Simulation summary

Crystal; Symmetry; Case; Theory; Remark; Result
non-crystalline SiO₂ with 4.1 surface OH groups per square nanometer; -; "reaction Mo(CO)6 → Mo(CO)5* + CO at a full inhibitor layer of benzotriazole (bound by benzotriazole + OH* → C6H4N3* + H2O; 2.1 per nm²), 1.45 nm² slab cell, gas phase at 10 Pa"; transition-state theory on optB88-vdW//r2SCAN+rVV10; "not checked against measurements; one patch of a glass that a learned potential made; the slab has a lower form; with estimated vibrations"; "lg(r_net / s⁻¹) per site, competing pathways excluded, T = 150 °C -7.1; lg(r_net / s⁻¹) per site, competing pathways excluded, T = 250 °C -5.8; lg(r_net / s⁻¹) per site, competing pathways excluded, T = 350 °C -4.9"
a-In–Ga–Zn–O with cation ratio In:Ga:Zn = 5:1:6; -; "interstitial H (charge 0; as H on metal; nearest metals Zn at 1.6 Å, Zn at 1.8 Å, Zn at 2.4 Å, Zn at 3.2 Å and Zn at 3.3 Å)"; DFT-r2SCAN; "not checked against measurements; a learned potential made the glass; the structure isn't a minimum in HSE06; this form is never the stable one in HSE06"; "root-mean-square width of the entire electron spin resonance spectrum arising from indium, gallium and hydrogen hyperfine interactions 8.2 mT; standard deviation of the full EPR spectrum due to In, Ga and H hyperfine splittings excluding the largest-contributing nucleus 6.0 mT; spin-density participation ratio normalised to a cell of about 160 atoms 0.056"
Ba + Pb system (two neutral atoms in free space); -; most stable electronic state found, E = 0 for the dissociated atoms; scalar-relativistic ωB97M-V; not checked against measurements; "potential energy of interaction with the atoms 0.9 Å apart 613.7 eV; potential energy of interaction with the atoms 1 Å apart 391.8 eV; potential energy of interaction with the atoms 1.1 Å apart 255.2 eV"
α-aluminum oxide; R3̄c, no. 167; Si–vacancy complex (SiAl–VAl), lowest-energy configuration for each charge state; DFT-HSE06; not checked against measurements; "Ω_rel for q = -1 with E_F at the valence-band maximum 0.0 Å^3; relaxation volume at charge -1, Fermi level at the bottom of the conduction band -8.3 Å^3"
polar Pca2₁ phase of Hf₀.₅Zr₀.₅O₂ with 18.8 cat.% Tm and compensating vacancies on 4.69% of O sites; -; zero stress, single Hf₁₃Zr₁₃Tm₆O₆₁ SQS, single domain, axis 1 ∥ long axis, axis 3 ∥ P (fluorite reference); DFT-HSE06; "not checked against measurements; the polar phase is strongly distorted"; "elastic stiffness constant C11 344 GPa; elastic stiffness constant C22 389 GPa; elastic stiffness constant C33 390 GPa; elastic stiffness constant C23 132 GPa; elastic stiffness constant C13 109 GPa; elastic stiffness constant C12 129 GPa"
gas-phase dipolar dissociation e⁻ + NbCl₅(NH₃) → NbCl₅⁻ + NH₃⁺ + e⁻; -; -; PBE0-D3(BJ)//ωB97X-D3(BJ); not checked against measurements; 0 K thermochemical limit for the reaction 7.93 eV
titanium aluminide (TiAl); P4/mmm, no. 123; C at an interstitial site (Cᵢ), energetically preferred site, surrounded by 2 Al and 4 Ti, C chemical potential from diamond; DFT-r2SCAN; "not checked against measurements; run without spin, though r2SCAN would give the crystal moments"; solution energy without ZPE correction -0.77 eV
W(110) (clean surface); -; "reaction MoCl5 → MoCl4* + Cl* at a full inhibitor layer of methanesulfonic acid (bound by MeSO3H → CH3SO3* + ½ H2; 6.1 per nm²), in-plane cell area 1.48 nm²"; r2SCAN+rVV10; "not checked against measurements; from a constrained structure, not a true saddle; the adsorbed precursor is ionized, so this holds only at about one per cell"; activation barrier relative to the adsorbed state 4.51 eV
diffusion of S along the Σ11 (113)[11̄0] symmetric tilt GB in fcc Cu; -; -; RPBE; the same calculation in r2SCAN missed its lab check; "total activation energy for diffusion along [11̄0] 1.09 eV; total activation energy for diffusion along [332̄] 1.29 eV; activation energy in the easiest direction minus the bulk value -0.19 eV; effective boundary activation energy with segregation, Q_gb + E_seg, minus the bulk activation energy (lowest-Q direction) -0.49 eV"
wurtzite AlN with 25% Zn and 25% Ge on the cation sublattice; -; zero stress, one Al₂₄Zn₁₂Ge₁₂N₄₈ special quasirandom structure (SQS); DFT-PBEsol; the same calculation in r2SCAN+rVV10 missed its lab check; square of the thickness-mode electromechanical coupling factor k_t 2.7 %
amorphous InGaZnO₄ cooled from the melt at 270 K/ps; -; "O atom (neighbours Ga at 1.89 Å (which has 4 O), Ga at 1.97 Å (4 O), In at 2.16 Å (4 O); 2.27 Å from the defect) at an O vacancy (charge +2; the missing O was bonded to 2 In and 1 Ga; nearest metals Ga at 2.1 Å, In at 2.4 Å, In at 2.8 Å, Ga at 3.5 Å and In at 3.8 Å)"; LAK ΔSCF on r2SCAN geometries; "not checked against measurements; a learned potential made the glass; includes a lasting rearrangement of the glass; without the cell's charged background, about 0.2 eV higher per unit of positive charge"; oxygen 1s core-level binding energy minus its mean value in the film without defects 1.12 eV
aluminum antimonide (AlSb); F4̄3m, no. 216; (111) ISF, compressed by 3% perpendicular to the plane, with the work term for that constant stress included; PBEsol on r2SCAN geometries; -; electron potential-energy step across the fault, towards the cation face 0.013 eV